When F-43m GaAs(110) on F-43m CdTe(110) is calculated with r2SCAN+rVV10, the work of separation W_sep is 0.401 J m⁻², the shortest distance across the interface is 2.54 angstrom and the potential step due to the interface dipole is 0.176 eV.
When the zirconium (10-10)/zinc metavanadate (001) interface is calculated with r2SCAN+rVV10 (remark: this method failed a lab check: work of separation), the work of separation W_sep is 4.12 J m⁻².
We ran r2SCAN+rVV10 on the scandium oxide (110)/potassium hexachlorostannate (110) interface, lattice match 2 and found that its work of separation W_sep is 0.304 J m⁻², its shortest distance across the interface is 2.65 angstrom and its potential step due to the interface dipole is -0.0238 eV.
We ran r2SCAN+rVV10 on P4/mmm MnGa(110) on F-43m AlP(110), fit 2 (remark: this method failed a lab check: work of separation) and found that its work of separation W_sep is 1.51 J m⁻².
We ran r2SCAN+rVV10 on the V₃B₄ (112)/CaAgAs (10-10) interface (remark: this method failed a lab check: work of separation) and found that its work of separation W_sep is 2.56 J m⁻².
We ran r2SCAN+rVV10 on the platinum (111)/tin (110) interface and found that its work of separation W_sep is 3.12 J m⁻², its shortest distance across the interface is 2.57 angstrom and its ΔΦ (Pt relative to Sn) is 1.32 eV.
When the palladium ditelluride (0001)/cubic germanium telluride (111) interface is calculated with r2SCAN+rVV10 (remark: this method failed a lab check: work of separation), the work of separation W_sep is 0.625 J m⁻².
We ran r2SCAN+rVV10 on the germanium difluoride (011)/nickel fluoride (100) interface and found that its work of separation W_sep is 0.616 J m⁻², its shortest distance across the interface is 2.00 angstrom and its potential step due to the interface dipole is -0.710 eV.
When the RbNdS₂ (0001)/gallium arsenide (111)B interface is calculated with r2SCAN+rVV10, the work of separation W_sep is 0.515 J m⁻², the shortest distance across the interface is 3.45 angstrom and the potential step due to the interface dipole is -2.98 eV.
We ran r2SCAN+rVV10 on Fm-3m Cu(111) on R3m NiS(11-20) and found that its work of separation W_sep is 1.98 J m⁻² and its shortest distance across the interface is 2.29 angstrom.
We ran r2SCAN+rVV10 on the platinum diarsenide (100)/zinc gallate (100) interface and found that its work of separation W_sep is 1.90 J m⁻², its shortest distance across the interface is 1.80 angstrom and its potential step due to the interface dipole is -0.400 eV.
When the scandium trialuminide (100)/Ba₂ZnO₃ (001) interface is calculated with r2SCAN+rVV10 (remark: this method failed a lab check: work of separation), the work of separation W_sep is 1.27 J m⁻².
We ran r2SCAN+rVV10 on Pm-3m TiRu(110) on F-43m ZnS(110) (remark: this method failed a lab check: work of separation) and found that its work of separation W_sep is 2.27 J m⁻².
We ran r2SCAN+rVV10 on Ia-3 La2O3(110) on P-4m2 AlInAs2(100) [zincblende (110)], fit 2 and found that its work of separation W_sep is 1.88 J m⁻², its shortest distance across the interface is 1.75 angstrom and its potential step due to the interface dipole is -2.99 eV.
When F-43m ZnSe(110) on P4/nmm BaHCl(001) is calculated with r2SCAN+rVV10, the work of separation W_sep is 0.208 J m⁻², the shortest distance across the interface is 2.46 angstrom and the potential step due to the interface dipole is 0.263 eV.
When Fm-3m Au(111) on Pm-3m CoAl(111) is calculated with r2SCAN+rVV10, the work of separation W_sep is 3.21 J m⁻², the shortest distance across the interface is 2.49 angstrom and the ΔΦ (Au relative to CoAl) is 0.739 eV.
When the BaAgSb (0001)/strontium fluoride (111) interface is calculated with r2SCAN+rVV10, the work of separation W_sep is 0.263 J m⁻², the shortest distance across the interface is 2.69 angstrom and the potential step due to the interface dipole is 0.521 eV.
When the lithium (110)/nickel monoaluminide (110) interface is calculated with r2SCAN+rVV10, the work of separation W_sep is 1.92 J m⁻², the shortest distance across the interface is 2.39 angstrom and the ΔΦ (Li relative to NiAl) is -1.68 eV.
We ran r2SCAN+rVV10 on the Sb₂TeSe₂ bilayer (remark: this method failed a lab check: work of separation) and found that its ideal work of separation is 0.315 J m⁻².
When Pm-3m ThRh3(110) on Pnma PdGe(111) is calculated with r2SCAN+rVV10, the work of separation W_sep is 4.00 J m⁻², the shortest distance across the interface is 2.32 angstrom and the ΔΦ (ThRh₃ relative to PdGe) is -0.438 eV.
We ran r2SCAN+rVV10 on the trigonal silicon nitride (10-10)/copper indium sulfide (110) interface and found that its work of separation W_sep is 1.68 J m⁻², its shortest distance across the interface is 2.06 angstrom and its potential step due to the interface dipole is -0.828 eV.
We ran r2SCAN+rVV10 on the lutetium (0001)/ruthenium (0001) interface and found that its work of separation W_sep is 4.43 J m⁻², its shortest distance across the interface is 2.51 angstrom and its ΔΦ (Lu relative to Ru) is -1.71 eV.
When osmium (0001)/orthorhombic perovskite-structured strontium hafnate (001) is calculated with r2SCAN+rVV10 (remark: this method failed a lab check: a work of adhesion's change between two substrates), the work of separation W_sep is 1.79 J m⁻², the adhesion energy Wad (capped at twice the metal's surface energy) is 1.79 J m⁻² and the contact angle θ is 121 deg.
When the tin (110)/MgPd (100) interface, lattice match 3 is calculated with r2SCAN+rVV10, the work of separation W_sep is 2.74 J m⁻², the shortest distance across the interface is 2.66 angstrom and the ΔΦ (Sn relative to MgPd) is -0.00322 eV.